{"formula": "L12 TaCo3", "sg": "Pm-3m", "case": "Sb substituting for Co, 1 in 24", "xc": "r²SCAN", "unit-cell parameter a [Å]": 3.633, "mean dopant-site bond length (CN = 12) [Å]": 2.649, "per-atom volume change ΔV/V_0 [%]": 2.735}
{"formula": "Fe₂Co₃Ga intermetallic", "sg": "P3̄m1", "case": "(101̄0) face, 10.3 Å thick", "xc": "r²SCAN", "electronic density of states near the Fermi level (within about 0.2 eV) [states/eV per atom]": 0.355, "spin polarization near E_F [%]": 4.03, "largest on-site spin moment [μB]": 3.196}
{"formula": "Y₃Pd₂Zn intermetallic", "sg": "P3̄m1", "case": "(101̄0) face, 8.5 Å thick", "xc": "r²SCAN", "WF [eV]": 3.3}
{"formula": "Ba₃InSb₂O₉", "sg": "P3̄m1", "case": "neutral vacant antimony site (Va_Sb), cell size N_atoms = 45", "xc": "mBEEF", "electronic density of states near the Fermi level (within about 0.4 eV) [states/eV per atom]": 0.574}